First-principles data

trigonal YOF, palladium in an interstitial position
functional: G₀W₀@r²SCAN + r²SCAN relaxation energies
remark: a lower state may be missing; less sure for a partly filled d or f shell; the host's gap may be too narrow; not converged with the cell's size; not checked against measurements
ε(2+/+) − E_v: 2.36 eV
ε(+/0) − E_v: 3.82 eV

1T-HfS2 (P-3m1), iridium substituting for hafnium
functional: DD-RSH-CAM
remark: spin-orbit coupling matters here, and is left out; less sure for a partly filled d or f shell
acceptor ionization energy (0/-): 0.26 eV
E_c − ε(0/-): 1.81 eV

GaAlSb2 (P-4m2), Ta on Al's site, an ordered alloy
functional: HSE06 hybrid DFT
remark: spin-orbit coupling matters here, and is left out; less sure for a partly filled d or f shell
ε(+/0) − E_v: 0.22 eV
donor ionization energy (+/0): 0.87 eV

hawleyite (CdS), silver in an interstitial position
functional: r²SCAN with HSE06 band edges + a hydrogenic model with r²SCAN's band mass
remark: a lower state may be missing; less sure for a partly filled d or f shell
ε(+/0) − E_v: 2.08 eV
donor ionization energy (+/0): 0.03 eV

alpha-Al2O3 (R-3c), Tc on Al's site, net spin 2 μB at charge +2 and 3 μB at charge +1
functional: HSE06 hybrid DFT
ε(2+/+) − E_v: 1.05 eV
E_c − ε(2+/+): 7.07 eV

monoclinic Ga2O3, pair made of nitrogen substituting for oxygen and tin substituting for gallium, in its lowest form at each charge
functional: HSE06 hybrid DFT
remark: the pair may not be bound; not checked against measurements
ε(2+/+) − E_v: 1.17 eV
pressure coefficient of ε(+2/+1) − E_V: -10 meV/GPa
pressure coefficient of the (+2/+1) transition level relative to the conduction band, as depth below the CBM: 56 meV/GPa

F_Se point defect in unsupported puckered 2D GeSe
functional: r²SCAN+rVV10+SOC
remark: the same atoms are lower as another defect; such values missed their lab check
acceptor ionization energy (0/-): 0.74 eV
E_c − ε(0/-): 0.83 eV
(0/-1) transition level referenced to vacuum: -4.23 eV

BN (F-43m), magnesium substituting for boron, in its lowest form at each charge
functional: HSEsol
remark: one charge would lose its carrier to a band; not checked against measurements
ε(+/0) − E_v: -0.02 eV
pressure coefficient of ε(+1/0) − E_V: 0 meV/GPa
pressure coefficient of the (+1/0) transition level relative to the conduction band, as depth below the CBM: 4 meV/GPa

wurtzite AlN (P63mc), tungsten substituting for aluminum, net spin 0 μB at charge +3 and 1 μB at charge +2
functional: r2SCAN meta-GGA
remark: this method missed its lab check
ε(3+/2+) − E_v: 1.18 eV
E_c − ε(3+/2+): 3.72 eV

α-As2Se3, gold in an interstitial position
functional: HSE06 hybrid DFT
remark: a lower state may be missing; spin-orbit coupling matters here, and is left out; less sure for a partly filled d or f shell; a charge may not be stable; this method missed its lab check
ε(3+/+) − E_v: 0.02 eV
E_c − ε(3+/+): 2.02 eV

zinc-blende Ge0.5Si0.5 (F-43m), calcium substituting for germanium
functional: HSE06 hybrid DFT
remark: not converged with the cell's size; a charge may not be stable
ε(+/0) − E_v: 0.18 eV
donor ionization energy (+/0): 0.91 eV

NO on S's site in free-standing monolayer 1T-SnS2
functional: HSE06 hybrid DFT
remark: such values missed their lab check
acceptor ionization energy (0/-): 1.76 eV
E_c − ε(0/-): 0.76 eV
(0/-1) transition level referenced to vacuum: -5.68 eV